Task: estimate the r²SCAN result for sodium vanadium oxide (NaV3O6) [P63/m, No. 176].
Answer: maximum local magnetic moment 1.11 μB, μ_0M_s 0.44 T, unsigned degree of spin polarisation at EF 100 % and energy advantage of parallel spin alignment over the best alternative arrangement 46 meV per magnetic atom

Q: What does r²SCAN give for lanthanum manganese tin carbide (La21Mn8Sn7C12) [Fm-3m, No. 225] (remark: the magnetic order is undecided)?
A: The maximum local magnetic moment is 2.17 μB, the μ_0M_s is 0.00 T, the unsigned degree of spin polarisation at EF is 0.00 % and the energy advantage of parallel spin alignment over the best alternative arrangement is -13 meV per magnetic atom.

Q: What does r²SCAN give for vanadium copper silicide (VCuSi2) [P21/m, No. 11]?
A: The maximum local magnetic moment is 1.13 μB, the μ_0M_s is 0.00 T, the unsigned degree of spin polarisation at EF is 0.00 % and the energy advantage of parallel spin alignment over the best alternative arrangement is -41 meV per magnetic atom.

Q: What does r2SCAN+U+rVV10 give for titanium tantalum fluoride (TiTaF7) [C2/m, No. 12] (remark: the magnetic order is undecided)?
A: The maximum local magnetic moment is 0.71 μB, the μ_0M_s is 0.10 T and the energy advantage of parallel spin alignment over the best alternative arrangement is 0.0 meV per magnetic atom.

Q: What does r2SCAN+rVV10 give for NbSiSe3 [R-3, No. 148]?
A: The maximum local magnetic moment is 1.04 μB, the μ_0M_s is 0.00 T and the energy advantage of parallel spin alignment over the best alternative arrangement is -61 meV per magnetic atom.

Q: What does r²SCAN give for chromium boride (Cr8B) [Pmmm, No. 47]?
A: The maximum local magnetic moment is 2.49 μB, the μ_0M_s is 0.06 T and the unsigned degree of spin polarisation at EF is 16 %.

Task: estimate the r²SCAN result for RbNaCoMnSe3 [C2/m, No. 12].
Answer: maximum local magnetic moment 4.11 μB, μ_0M_s 0.00 T and energy advantage of parallel spin alignment over the best alternative arrangement -188 meV per magnetic atom

Task: estimate the r²SCAN result for FeSi-type CrSi (remark: the magnetic order is undecided).
Answer: maximum local magnetic moment 2.04 μB, μ_0M_s 0.28 T, unsigned degree of spin polarisation at EF 6 % and energy advantage of parallel spin alignment over the best alternative arrangement -21 meV per magnetic atom